H/Ge(111) at a coverage of one H on every top-layer Ge atom, etch step (*Ge)2Ge(OH)2 + H2O(g) → (*Ge)Ge(OH)3 + *GeH (H2O breaking the Ge-Ge back bond; once the site has reacted with 1 H2O), in-plane cell area of 1.25 nm²
functional: transition-state theory on HSE06-D3(BJ)//r²SCAN+rVV10
remark: r2SCAN+rVV10 missed its lab check on barriers
log10 of the rate of passage through the TS in s⁻¹ per free site from the gas-phase reactant at 1 Torr and 25 °C: -17.6
log10 of the rate of passage through the TS in s⁻¹ per free site from the gas-phase reactant at 1 Torr and 250 °C: -9.2
log10 of the rate of passage through the TS in s⁻¹ per free site from the gas-phase reactant at 1 Torr and 600 °C: -4.6
log10 of the elementary-step rate constant in s⁻¹ from the adsorbed state at T = 25 °C: -13.8
log10 of the elementary-step rate constant in s⁻¹ from the adsorbed state at T = 250 °C: -2.6
log10 of the elementary-step rate constant in s⁻¹ from the adsorbed state at T = 600 °C: 3.4

reaction of H3O⁺(aq) with the ZrO2 model cluster Zr(OH)3-OZr(OH)3 that hydrolyzes the Zr–O bond, 1 M etchant, +6 explicit H2O, hydrolytic cleavage
functional: r²SCAN-D4/SMD//B3LYP-D4
remark: this method missed its lab check; includes the metal's uptake of water; the metal may hold too few waters; forms with a further bridge, which can be much lower, were left out
Gibbs free energy of the reactant complex relative to the separated reactants at 25 °C: -127.1 kJ/mol
Gibbs energy of the transition state relative to the separated reactants (Zr-O forms and Zr-O breaks, 25 °C): -67.6 kJ/mol
ΔG of the product complex vs. separated reactants (25 °C): -96.1 kJ/mol